Calculations on barium yttrium oxide (BaY<sub>2</sub>O<sub>4</sub>) [Pnma] with r2SCAN meta-GGA yield an electronic dielectric permittivity ε<sub>el</sub> (r2SCAN meta-GGA) of 4.01.
Calculations on LiSbTe<sub>2</sub> [R-3m] with r2SCAN meta-GGA yield an electronic dielectric permittivity ε<sub>el</sub> (r2SCAN meta-GGA) of 17.23.
With r2SCAN meta-GGA, we obtain for CuGaSi2As4 [I-42m] an electronic dielectric permittivity ε<sub>el</sub> (r2SCAN meta-GGA) of 14.60.
With r2SCAN meta-GGA, we obtain for Cs<sub>3</sub>BAs<sub>2</sub> [C2/c] an electronic dielectric permittivity ε<sub>el</sub> (r2SCAN meta-GGA) of 4.47.